formula; system; functional; remark; result
reaction Ru(dmbd)(CO)3* + O* → Ru(CH3C(CH2)C(CH2)CH2)(CO)3* + OH* on Ru(10-15); dmbd: 2,3-dimethylbutadiene; harmonic transition-state theory on optB88-vdW//rev-vdW-DF2; "the same calculation in rev-vdW-DF2 missed its lab check on barriers; the barrier may be too low, as DFT didn't follow the whole path; a much lower path may exist"; "log10 of the forward rate constant in s⁻¹ at 200 °C, per site at unit coverages -9.5; log10 of the forward rate constant in s⁻¹ at 300 °C, per site at unit coverages -5.6; log10 of the forward rate constant in s⁻¹ at 400 °C, per site at unit coverages -2.8; common logarithm of the rate constant of the back reaction in s⁻¹ per site, at 300 °C and unit coverages -12.0"
elementary step TaI3* + * → TaI2* + I* on Al3Ta(110) with Al termination; -; harmonic transition-state theory on RPBE//rev-vdW-DF2; -; "log10(k_f/s⁻¹) at 200 °C 9.1; log10(k_f/s⁻¹) at 300 °C 9.6; log10(k_f/s⁻¹) at 400 °C 10.0; common logarithm of the rate constant of the back reaction in s⁻¹ per site, at 300 °C and unit coverages 8.2"
dissociation of CH3C* into CH3* and C* on Mo/N-terminated β-Mo2N(001); -; harmonic transition-state theory on rev-vdW-DF2; this method missed its lab check on barriers; "log10(k_f/s⁻¹) at 200 °C 6.0; log10(k_f/s⁻¹) at 300 °C 7.4; log10(k_f/s⁻¹) at 400 °C 8.5; common logarithm of the rate constant of the back reaction in s⁻¹ per site, at 300 °C and unit coverages 4.9"
Cl–H bond scission of HCl* to Cl* + H* over the Co/Si termination of CoSi(100); -; harmonic transition-state theory on rev-vdW-DF2; this method missed its lab check on barriers; "log10(k_f/s⁻¹) at 200 °C 12.7; log10(k_f/s⁻¹) at 300 °C 12.7; log10(k_f/s⁻¹) at 400 °C 12.7; common logarithm of the rate constant of the back reaction in s⁻¹ per site, at 300 °C and unit coverages 5.3; log10 of the reaction probability per incident gas molecule at 300 °C 0.0"
the reaction OC(O)CFO* → OC(O)CO* + F* on Cu(111); -; harmonic transition-state theory on optB88-vdW//rev-vdW-DF2; the same calculation in rev-vdW-DF2 missed its lab check on barriers; "log10(k_f/s⁻¹) at 200 °C 2.3; log10(k_f/s⁻¹) at 300 °C 4.1; log10(k_f/s⁻¹) at 400 °C 5.4; common logarithm of the rate constant of the back reaction in s⁻¹ per site, at 300 °C and unit coverages 7.9"
reaction RuCp2* → Ru(cyclo[CCHCHCHCH])(Cp)* + H* on Ru/Si-terminated CsCl-type RuSi(110); -; harmonic transition-state theory on optB88-vdW//rev-vdW-DF2; "the same calculation in rev-vdW-DF2 missed its lab check on barriers; the barrier may be too low, as DFT didn't follow the whole path"; "log10(k_f/s⁻¹) at 200 °C 9.1; log10(k_f/s⁻¹) at 300 °C 9.6; log10(k_f/s⁻¹) at 400 °C 10.0; common logarithm of the rate constant of the back reaction in s⁻¹ per site, at 300 °C and unit coverages 1.2; log10 of the reaction probability per incident gas molecule at 300 °C -1.1"
the reaction TiI3* → TiI2* + I* on Si/Ti-terminated C54-TiSi2(131) (axes a < b < c); -; harmonic transition-state theory on optB88-vdW//rev-vdW-DF2; the same calculation in rev-vdW-DF2 missed its lab check on barriers; "log10(k_f/s⁻¹) at 200 °C 11.1; log10(k_f/s⁻¹) at 300 °C 11.3; log10(k_f/s⁻¹) at 400 °C 11.5; common logarithm of the rate constant of the back reaction in s⁻¹ per site, at 300 °C and unit coverages 8.3"
the reaction SiH2Br* → SiH2* + Br* on Mo(321); -; harmonic transition-state theory on rev-vdW-DF2; this method missed its lab check on barriers; "log10(k_f/s⁻¹) at 200 °C 11.1; log10(k_f/s⁻¹) at 300 °C 11.3; log10(k_f/s⁻¹) at 400 °C 11.5; common logarithm of the rate constant of the back reaction in s⁻¹ per site, at 300 °C and unit coverages -0.7"
reaction Ir(hfac)(CO)* → Ir(hfac)* + CO* on Ir(211); hfac: hexafluoroacetylacetonate; harmonic transition-state theory on optB88-vdW//rev-vdW-DF2; the same calculation in rev-vdW-DF2 missed its lab check on barriers; "log10(k_f/s⁻¹) at 200 °C 11.5; log10(k_f/s⁻¹) at 300 °C 11.9; log10(k_f/s⁻¹) at 400 °C 12.2; common logarithm of the rate constant of the back reaction in s⁻¹ per site, at 300 °C and unit coverages 8.8"
dissociation of adsorbed CHNH into adsorbed CH and NH on the Si-terminated (112) surface of tetragonal MoSi2; -; harmonic transition-state theory on RPBE//rev-vdW-DF2; -; "log10(k_f/s⁻¹) at 200 °C 4.9; log10(k_f/s⁻¹) at 300 °C 6.3; log10(k_f/s⁻¹) at 400 °C 7.3"
elementary step CH3C(O)NC* + * → CH3CO* + CN* on Rh(111); -; harmonic transition-state theory on rev-vdW-DF2; this method missed its lab check on barriers; "log10(k_f/s⁻¹) at 200 °C 1.9; log10(k_f/s⁻¹) at 300 °C 3.7; log10(k_f/s⁻¹) at 400 °C 5.0; common logarithm of the rate constant of the back reaction in s⁻¹ per site, at 300 °C and unit coverages 5.6"
elementary step MoBr3* + * → MoBr2* + Br* on Mo3Si(110) with Si termination; -; harmonic transition-state theory on optB88-vdW//rev-vdW-DF2; the same calculation in rev-vdW-DF2 missed its lab check on barriers; "log10(k_f/s⁻¹) at 200 °C 10.8; log10(k_f/s⁻¹) at 300 °C 11.1; log10(k_f/s⁻¹) at 400 °C 11.3; common logarithm of the rate constant of the back reaction in s⁻¹ per site, at 300 °C and unit coverages 11.2"